## cubic BaTiO3 [Pm-3m]
GW (G₀W₀@PBE) results
computed band gap E_g: 3.12 eV
measured: band gap 3.41 eV (thermal gap from high-temperature equilibrium conductivity (above 600 C), conductivity minimum vs PO2)

## GaB4As5 [Cm]
r²SCAN results
directionally averaged hole effective mass (harmonic mean): 0.233 m_0

## Ba2YPaO6 [Fm-3m], 10 GPa
r²SCAN results
remark: doubtful
directionally averaged hole effective mass (harmonic mean): 0.947 m_0

## In3GaSe2S2 [P3m1], biaxial ε_∥ = +4.5%, (0001) plane
PBE+D3(BJ) results
mean atomic volume: 27.8 Å³/atom

## InS, isolated sheet, ε_yy = +3.2%, other strain components zero, y in-plane and ⊥ shortest lattice vector
PET-MAD-S 1.6 (machine-learned potential) results
strain energy: 6.152 meV per atom
σ_2D (uniaxial, tensile positive): 1.839 N/m

## Au3Zn [Pm-3m]
revPBE results
DOS near E_F (about ±0.2 eV): 0.315 states/eV per atom
mean carrier speed at the Fermi energy: 9.909 10⁵ m/s

## MgSiSb2 [Pna2_1]
PET-MAD-S 1.6 (machine-learned potential) results
mean atomic volume: 30.3 Å³/atom

## B2 NbRu [Pm-3m]
PET-OMat-S (machine-learned potential) results
formation energy from the elements: -0.14 eV/atom

## MgZnO2 [P3m1]
r2SCAN+rVV10 results
remark: doubtful: it includes the strain energy of another functional's geometry
formation energy from the elements: -2.33 eV/atom

## Ag3In5Sn3Sb [Amm2]
PET-OMat-S (machine-learned potential) results
remark: doubtful: it relaxed to a cell whose proportions differ from the given one's by over 8%
bulk modulus K: 37 GPa

## β-PbO2 [P42/mnm]
PBE results
cell length a: 5.082 Å
c: 3.448 Å
volumetric mass density: 8.919 g/cm3
nearest-neighbor distance averaged over all atoms: 2.209 Å
measured: a = 4.952, c = 3.386 Å (plattnerite), density 9375 kg/m³ (tetragonal, 293 K)

## Ga3Al2Sb5 [R3m], +3% [11-20] uniaxial strain
PBE results
strain energy: 5.838 meV per atom
axial stress under uniaxial loading (tensile positive): 2.073 GPa